Computed values

1. homogeneous gas-phase ligand metathesis MoBr4 + SiH3N(CH3)2 → Mo(N(CH3)2)Br3 + SiH3Br: PW6B95-D3(BJ)//ωB97X-D3(BJ) (remark: not checked against measurements; a lower saddle may exist) enthalpic barrier at 298 K from infinitely separated reactants along the triplet reaction path -1.2 kJ/mol
2. the gas-phase ligand exchange SiH(CH3)2(N(CH3)2) + AlH3 → SiH2(CH3)(N(CH3)2) + AlH2(CH3): PW6B95-D3(BJ)//ωB97X-D3(BJ) (remark: not checked against measurements) enthalpic barrier at 298 K from infinitely separated reactants along the singlet reaction path 41.3 kJ/mol
3. gas-phase formation of RuH3(O)F and SiH3F from RuH2(O)F2 and SiH4 via ligand exchange: r²SCAN-D4//ωB97X-D3(BJ) (remark: not checked against measurements; a species has a lower, rearranged form) enthalpic barrier at 298 K from infinitely separated reactants along the singlet reaction path 16.9 kJ/mol
4. the gas-phase protolysis SiHCl(OH)2 + H2O → SiH(OH)3 + HCl: PW6B95-D3(BJ)//ωB97X-D3(BJ) (remark: the same calculation in ωB97M-V missed its lab check on activation energies) enthalpic barrier at 298 K from infinitely separated reactants along the singlet reaction path 55.1 kJ/mol
5. gas-phase protolysis Ti(CH3)2Cp2 + HCOOH → Ti(HCOO)(CH3)Cp2 + CH4: PW6B95-D3(BJ)//ωB97X-D3(BJ) (remark: the same calculation in ωB97M-V missed its lab check on activation energies) enthalpic barrier at 298 K from infinitely separated reactants along the singlet reaction path 27.7 kJ/mol
6. gas-phase oxidative addition NbHCp2 + NH3 → NbH2(NH2)Cp2: ωB97M-V//ωB97X-D3(BJ) (remark: this method missed its lab check on activation energies) enthalpic barrier at 298 K from infinitely separated reactants along the singlet reaction path 57.4 kJ/mol
7. reaction of CrO2Cl2 with N2H4 to form CrO2(NH2NH)Cl and HCl in the gas phase: PW6B95-D3(BJ)//ωB97X-D3(BJ) (remark: the same calculation in ωB97M-V missed its lab check on activation energies) enthalpic barrier at 298 K from infinitely separated reactants along the singlet reaction path 15.7 kJ/mol
8. gas-phase abstraction reaction of MoOCl3 with SiCl3 to give MoOCl2 and SiCl4: CCSD(T)//ωB97X-D3(BJ) (remark: the same calculation in ωB97M-V missed its lab check on activation energies; its basis overbinds saddles with such heavy atoms, so the barrier is probably too low) enthalpic barrier at 298 K from infinitely separated reactants along the triplet reaction path -44.8 kJ/mol